Simulation summary

Q: What does r²SCAN give for Sn<sub>2</sub>CoSc<sub>3</sub> (Pnma)?
A: The N(E<sub>F</sub>) is 0.41 per eV per atom.

Q: What does r²SCAN give for NpLuRa<sub>2</sub>O<sub>6</sub> (Fm-3m)?
A: The electron effective mass for density of states calculations is 26 m_e, the electron effective density of states (Nc) at 300 K is 3.3e+21 per cm³, the CB1–CB2 separation within the CBM spin channel is 0.00 eV, the hole effective mass m<sub>p</sub>* is 6.0 m_e, the m<sub>h</sub>* (DOS) is 5.6 m_e and the VB effective density of states at 300 K is 3.3e+20 per cm³.

Q: What does r²SCAN give for TcRbF<sub>6</sub> (R-3m)?
A: The atomic volume is 16 A^3/atom.

Task: estimate the r2SCAN+rVV10 result for C<sub>16</sub>H<sub>20</sub>NiO<sub>10</sub> (P-1).
Answer: Ni 3d orbital occupancy per atom 8.2, occupied Ni 3d band center relative to the valence band maximum -1.58 eV, H 1s orbital occupancy per atom 0.6, occupied H 1s band center relative to the valence band maximum -6.95 eV, C 2p orbital occupancy per atom 2.6 and occupied C 2p band center relative to the valence band maximum -5.56 eV

Task: estimate the r²SCAN result for ScAsO3 (C2/c).
Answer: r2SCAN band gap without spin-orbit coupling 4.07 eV

Task: estimate the r2SCAN+U+rVV10 result for CrInI<sub>6</sub> (C2).
Answer: formation energy relative to the convex hull 7 meV atom⁻¹, ρ<sub>calc</sub> 5.21 g/cc and E<sub>form</sub> (SOC) -0.573 eV/atom

Task: estimate the r²SCAN result for AuTa<sub>4</sub>C<sub>3</sub> (P6<sub>3</sub>/mmc).
Answer: atomic volume 13 A^3/atom

Q: What does r²SCAN give for GaInCa<sub>3</sub> (Cmcm)?
A: The imaginary part of the dielectric constant due to interband transitions at 0.5 eV is 47, the imaginary part of the dielectric constant due to interband transitions at 0.75 eV is 33, the imaginary part of the dielectric constant due to interband transitions at 1 eV is 21, the imaginary part of the dielectric constant due to interband transitions at 1.25 eV is 22, the imaginary part of the dielectric constant due to interband transitions at 1.5 eV is 16 and the imaginary part of the dielectric constant due to interband transitions at 2 eV is 8.4.

Task: estimate the r²SCAN result for BiSbTeO<sub>6</sub> (P-31c).
Answer: d<sub>NN</sub>(Sb–O) 2.00 Å, d<sub>NN</sub>(Te–O) 2.18 Å and d<sub>NN</sub>(Bi–O) 2.41 Å

Q: What does r2SCAN+rVV10 give for LiAgCeBr6 (P-31c)?
A: The d<sub>NN</sub>(Li–Br) is 2.72 Å, the d<sub>NN</sub>(Ce–Br) is 2.79 Å and the d<sub>NN</sub>(Ag–Br) is 2.83 Å.

Task: estimate the HSE06 result for LiSn2IBr4 (C2/m, monoclinic).
Answer: calculated band gap 3.0 eV

Task: estimate the r²SCAN result for AuPd<sub>2</sub>Ti (Pmmn).
Answer: atomic volume 15 A^3/atom